rev-vdW-DF2 predicts that cyclo[CH(O)CH₂CH₂CHCHCH₂CH₂CH]* + * → cyclo[CCH₂CH₂CHCH(O)CH₂CH₂CH]* + H* over Ir(211) (remark: not checked against measurements) has a reaction energy (each species adsorbed separately) of -0.65 eV.
r2SCAN+rVV10//rev-vdW-DF2 predicts that the reaction CH3N* → CH3* + N* on Ni(111) (remark: not checked against measurements) has a reaction energy (each species adsorbed separately) of 0.33 eV.
rev-vdW-DF2 predicts that the reaction Ni(tmeda)Cl2* + H* → Ni(tmeda)Cl* + HCl* on Al/Ni-terminated NiAl(110) (tmeda: tetramethylethylenediamine) (remark: this method puts whole depositions too far uphill) has a reaction energy (each species adsorbed separately) of 0.15 eV.
optB88-vdW//rev-vdW-DF2 predicts that MoO₂(NH₂)Br* dissociation to MoO₂(NH)Br* and H* on the Mo/N termination of β-Mo₂N(001) (remark: this method puts whole depositions too far uphill; the program warned about an electronic state) has a reaction energy (each species adsorbed separately) of 0.46 eV.
r2SCAN+rVV10//rev-vdW-DF2 predicts that the surface reaction CH₃C(O)NCH* + O* ⟶ CH₃C(O)NC* + OH* on the Cu(111) slab (remark: not checked against measurements) has a reaction energy (each species adsorbed separately) of -0.46 eV.
ωB97M-V//r2SCAN+rVV10 predicts that the etch step *Sr + *OH + HBr(g) → *Sr-Br + H2O(g) (HBr turning OH into H2O, with its Br going to Sr) on hydroxylated tetragonal SrTiO3(001), SrO-ended, with 3.3 OH that bridge two Sr and 3.3 lattice OH per nm² (surface unit cell of 1.21 nm²) (remark: not checked against measurements; the surface is metastable, as it has a lower form) has a reaction energy (from the separated reactants to the separated products) of -1.31 eV, a reaction energy (from the separated reactants to the adsorbed products, before desorption) of -1.92 eV and a desorption energy of the gaseous product of 0.61 eV.
rev-vdW-DF2 gives the reaction Ru(EtCp)* → Ru* + (EtCp)* on Ru(10-11) (remark: this method puts whole depositions too far uphill) a reaction energy (each species adsorbed separately) of -0.13 eV.
HSE06-D3(BJ)//r2SCAN+rVV10 predicts that the reaction Ru(PhEt)(Et-chd) → Ru(PhEt)* + Et-chd (Ru(PhEt)(Et-chd) = (1-ethyl-1,4-cyclohexadiene)(ethylbenzene)ruthenium) on a-HfO₂ with an OH site density of 6.7 sites/nm² (1.19 nm² surface unit cell) (remark: not checked against measurements; one patch of a glass that a learned potential made) has a reaction energy (from the separated reactants to the adsorbed products) of 0.07 eV, a reaction energy (from the separated reactants to the separated products) of 1.05 eV and a desorption energy of the gaseous product of 0.98 eV.
r2SCAN+rVV10//rev-vdW-DF2 gives the reaction cyclo[CH2CH2CH2CH2CH2CH2CH2CH2]* → cyclo[CH2CH2CH2CH2CH2CH2CH2CH]* + H* on Rh(111) (remark: not checked against measurements; the slab's lower magnetic state isn't used) a reaction energy (each species adsorbed separately) of -0.03 eV.
rev-vdW-DF2 gives SiH₂N(CH₃)₂* → N(CH₃)₂* + SiH₂* on Si-terminated RhSi(011) (MnP-type, b < a < c) (remark: not checked against measurements) a reaction energy (each species adsorbed separately) of 0.59 eV.
rev-vdW-DF2 predicts that the reaction H2* → 2 H* on Al/Rh-terminated RhAl(110) (remark: not checked against measurements) has a reaction energy (each species adsorbed separately) of -0.47 eV.
ωB97M-V//r2SCAN+rVV10 predicts that the reaction GaCl3(g) → GaCl2* + Cl* (dissociative adsorption) at two neighbouring rebonded atoms at a step's foot (bare Si and bare Si) on otherwise H-terminated Si(001)-(2×1) with rebonded SB steps (surface cell area 4.73 nm²) (remark: not checked against measurements) has a reaction energy (from the separated reactants to the product) of -3.44 eV.
rev-vdW-DF2//r2SCAN+rVV10 gives the reaction NH3(g) → NH2* + H* (dissociative adsorption) at neighbouring atoms of two dimers in one row (bare Ge and bare Ge) on clean Si(001)-2×1 (2.36 nm² cell) (remark: not checked against measurements; a state with two lone dangling bonds may have a lower, spin-polarized form) a reaction energy (from the separated reactants to the product) of -0.48 eV.
rev-vdW-DF2 gives the reaction Ti(CH3)2Cp2* + H* → Ti(CH3)Cp2* + CH4* on Al-terminated Al3Ti(110) (remark: this method puts whole depositions too far uphill) a reaction energy (each species adsorbed separately) of -0.89 eV.
HSE06-D3(BJ)//r2SCAN+rVV10 gives the reaction O-[C6H15Si]* + Hf(NMe2)4 → O-Hf(NMe2)3* + [C6H15Si]NMe2 (Hf(NMe2)4 = tetrakis(dimethylamido)hafnium) at a full inhibitor layer of butyl(dimethylamino)dimethylsilane (bound by SiMe2(nBu)(NMe2) + H* → SiC6H15* + C2H7N; 2.1 per nm²) on a-SiO₂ with an OH site density of 4.1 sites/nm² (1.45 nm² surface unit cell) (remark: not checked against measurements; one patch of a glass that a learned potential made; the separated products may be too high; the slab has a lower form) a reaction energy (from the separated reactants to the separated products) of 0.33 eV.
optB88-vdW//rev-vdW-DF2 gives the reaction CH* → C* + H* on Ni-terminated δ-Ni2Si(100) (axes b < a < c) (remark: not checked against measurements) a reaction energy (each species adsorbed separately) of 0.80 eV.
RPBE//rev-vdW-DF2 predicts that TaCl* + CH₃* formation from Ta(CH₃)Cl* on the (101̄1) plane of ε-TaN with a terminating N layer (remark: this method puts whole depositions too far uphill) has a reaction energy (each species adsorbed separately) of -0.03 eV.
RPBE//rev-vdW-DF2 gives the reaction Co(cyclo[C(CHCH3)CHCHCHCH])(EtCp)* → Co(EtCp)* + cyclo[C(CHCH3)CHCHCHCH]* on Co(0001) (remark: this method puts whole depositions too far uphill) a reaction energy (each species adsorbed separately) of -1.75 eV.
RPBE//rev-vdW-DF2 predicts that the reaction CN* → C* + N* on Si-terminated hexagonal MoSi2(10-11) (remark: not checked against measurements; the surface itself rearranges) has a reaction energy (each species adsorbed separately) of 0.17 eV.
RPBE//r2SCAN+rVV10 gives the reaction As (adatom) + Si (top layer) → As (top layer) + Si (adatom) (an adatom's exchange into the top layer) on clean Si(001)-2×1 at an in-plane strain of +1.5% (surface cell area 2.44 nm²) (remark: not checked against measurements; a bare dimer is flat rather than buckled in some state; on this stretched face a flat dimer may be lower) a reaction energy of -0.28 eV.
r2SCAN+rVV10 predicts that the reaction [Cl]* + Hf(NMe2)4 → NMe2* + [Cl]Hf(NMe2)3 (Hf(NMe2)4 = tetrakis(dimethylamido)hafnium) at a full inhibitor layer of trichloro(propyl)silane (bound by Si(nPr)Cl3 → SiC3H7* + 3 Cl*; 1.3 per nm²) on bare (110) face of tungsten (1.48 nm² surface unit cell) (remark: not checked against measurements) has a reaction energy (from the separated reactants to the separated products) of -0.81 eV.
HSE06-D3(BJ)//r2SCAN+rVV10 predicts that the reaction N-H* + Hf(NMe2)4 → N-Hf(NMe2)3* + HNMe2 (first ligand exchange) on amorphous Si3N4 with 4.3 NH2 and 4.3 NH per nm² (1.16 nm² cell) (remark: not checked against measurements; its edge-sharing tetrahedra may be unusually reactive; one patch of a glass that a learned potential made) has a reaction energy (from the separated reactants to the separated products) of -0.93 eV, a reaction energy (from the separated reactants to the adsorbed products, before desorption) of -1.52 eV and a desorption energy of the gaseous product of 0.60 eV.
r2SCAN+rVV10//rev-vdW-DF2 gives SiOCH₃* -> CH₃O* + Si* on TaSi₂(101̄2) with Si termination (remark: not checked against measurements) a reaction energy (each species adsorbed separately) of -0.17 eV.
r2SCAN+rVV10 gives the reaction MoCl5 → MoCl4* + Cl* at a full inhibitor layer of (dimethylamino)trimethylsilane (bound by SiMe3(NMe2) + H* → SiC3H9* + C2H7N; 3.0 per nm²) on hydroxylated m-ZrO₂(1̄11) surface (4.5 bridging OH/nm²) (1.33 nm² surface unit cell) (remark: not checked against measurements; in the adsorbed product the ligand only bridges to the surface) a reaction energy (from the separated reactants to the adsorbed products) of -0.16 eV.